{"formula": "vacuum-separated HfO₂ (100) slab containing 3 cation layers and constructed from the monoclinic structure (space group P21/c)", "case": "uncovered surfaces", "xc": "r2SCAN+rVV10", "remark": "this method missed its lab check; it may have no barrier to the lower form; only metastable", "relaxation of the metal-layer spacing d_1,2 compared with the bulk crystal (first layer on the side with the higher vacuum energy level) [%]": -0.8, "relaxation of the metal-layer spacing d_2,3 compared with the bulk crystal (first layer on the side with the higher vacuum energy level) [%]": -3.6}
{"formula": "a free-standing (100) film of 6 cation layers cut from rutile (P42/mnm) TiO2", "case": "2×2 cell, with 8 H2O taken up on each face per 54 Å² cell", "xc": "r2SCAN+rVV10", "remark": "not checked against measurements", "cation interlayer relaxation Δd_1,2 vs. bulk (counted from the surface inward, top and bottom averaged) [%]": -0.3, "cation interlayer relaxation Δd_2,3 vs. bulk (counted from the surface inward, top and bottom averaged) [%]": 1.0, "cation interlayer relaxation Δd_3,4 vs. bulk (counted from the surface inward, top and bottom averaged) [%]": -0.5}
{"formula": "freestanding Hf₀.₅Zr₀.₅O₂ membrane with (112) faces and 8 cation layers, derived from the tetragonal P42/nmc polymorph", "case": "hkl for a 3.6 × 3.6 × 5.2 Å cell, Hf/Zr planes alternating, +3 O (peroxide) per face per 37 Å²", "xc": "r2SCAN+rVV10", "remark": "not checked against measurements; it may have no barrier to the lower form; only metastable", "relaxation of the metal-layer spacing d_1,2 compared with the bulk crystal (first layer on the side with the higher vacuum energy level) [%]": -2.4, "relaxation of the metal-layer spacing d_2,3 compared with the bulk crystal (first layer on the side with the higher vacuum energy level) [%]": -0.9, "relaxation of the metal-layer spacing d_3,4 compared with the bulk crystal (first layer on the side with the higher vacuum energy level) [%]": 3.7, "relaxation of the metal-layer spacing d_4,5 compared with the bulk crystal (first layer on the side with the higher vacuum energy level) [%]": -3.5, "relaxation of the metal-layer spacing d_5,6 compared with the bulk crystal (first layer on the side with the higher vacuum energy level) [%]": 2.5, "relaxation of the metal-layer spacing d_6,7 compared with the bulk crystal (first layer on the side with the higher vacuum energy level) [%]": 1.9}
{"formula": "a free-standing (0001) film of 6 cation layers cut from wurtzite (P63mc) AlN", "case": "2×2 cell, with 4 × (OH⁻ added on the positive face and H⁺ added on the negative face) per 33 Å² cell", "xc": "r2SCAN+rVV10", "remark": "not checked against measurements", "(d_1,2 − d_bulk)/d_bulk for cation planes numbered from the +P face [%]": 17.1, "(d_2,3 − d_bulk)/d_bulk for cation planes numbered from the +P face [%]": 0.9, "(d_3,4 − d_bulk)/d_bulk for cation planes numbered from the +P face [%]": 1.4, "(d_4,5 − d_bulk)/d_bulk for cation planes numbered from the +P face [%]": 1.3, "(d_5,6 − d_bulk)/d_bulk for cation planes numbered from the +P face [%]": 1.6}
{"formula": "free-standing fluorite (Fm-3m) CeO₂(110) slab with 7 cation layers", "case": "uncovered surfaces", "xc": "r2SCAN+rVV10", "remark": "this method missed its lab check", "cation interlayer relaxation Δd_1,2 vs. bulk (counted from the surface inward, top and bottom averaged) [%]": -13.1, "cation interlayer relaxation Δd_2,3 vs. bulk (counted from the surface inward, top and bottom averaged) [%]": 6.2, "cation interlayer relaxation Δd_3,4 vs. bulk (counted from the surface inward, top and bottom averaged) [%]": -1.4}
{"formula": "a free-standing (001) film of 6 cation layers cut from tetragonal (P42/nmc) ZrO2", "case": "indexed on a 3.6 × 3.6 × 5.2 Å cell, at -3% biaxial strain, bare", "xc": "r2SCAN+rVV10", "remark": "this method missed its lab check", "cation interlayer relaxation Δd_1,2 vs. bulk (counted from the surface inward, top and bottom averaged) [%]": 2.0, "cation interlayer relaxation Δd_2,3 vs. bulk (counted from the surface inward, top and bottom averaged) [%]": 0.9, "cation interlayer relaxation Δd_3,4 vs. bulk (counted from the surface inward, top and bottom averaged) [%]": 0.6}
{"formula": "unsupported 4-cation-layer slab model of the (0001) surface of α-Al₂O₃ (corundum, R-3c)", "case": "indexing cell: 4.8 × 4.8 × 13.0 Å, adsorbates: none", "xc": "r2SCAN+rVV10", "remark": "this method missed its lab check", "cation interlayer relaxation Δd_1,2 vs. bulk (counted from the surface inward, top and bottom averaged) [%]": -20.0, "cation interlayer relaxation Δd_2,3 vs. bulk (counted from the surface inward, top and bottom averaged) [%]": 6.4}
{"formula": "free-standing (11-20) film of 4 cation layers cut from hexagonal (P-3m1) La2O3", "case": "indexing cell: 3.9 × 3.9 × 6.1 Å, adsorbates: none", "xc": "r2SCAN+rVV10", "remark": "this method missed its lab check", "cation interlayer relaxation Δd_1,2 vs. bulk (counted from the surface inward, top and bottom averaged) [%]": -6.8, "cation interlayer relaxation Δd_2,3 vs. bulk (counted from the surface inward, top and bottom averaged) [%]": 5.8}
{"formula": "a free-standing (100) film of 8 cation layers cut from rock salt (Fm-3m) MgO", "case": "bare", "xc": "r2SCAN+rVV10", "remark": "this method missed its lab check", "cation interlayer relaxation Δd_1,2 vs. bulk (counted from the surface inward, top and bottom averaged) [%]": -1.1, "cation interlayer relaxation Δd_2,3 vs. bulk (counted from the surface inward, top and bottom averaged) [%]": 0.1, "cation interlayer relaxation Δd_3,4 vs. bulk (counted from the surface inward, top and bottom averaged) [%]": -0.2, "cation interlayer relaxation Δd_4,5 vs. bulk (counted from the surface inward, top and bottom averaged) [%]": -0.1}
{"formula": "unsupported ultrathin film of rutile-phase GeO₂ (P42/mnm) consisting of 2 cation planes parallel to (110)", "case": "uncovered surfaces", "xc": "r2SCAN+rVV10", "remark": "this method missed its lab check", "cation interlayer relaxation Δd_1,2 vs. bulk (counted from the surface inward, top and bottom averaged) [%]": 2.1}